NiCu2Ag in No. 123 (constrained to the NiCu2Zn lattice) was studied in LDA (VWN), where its density of states within about 0.2 eV of the Fermi level equals 0.492 states/eV per atom and its largest spin moment on one atom equals 0.000 μB.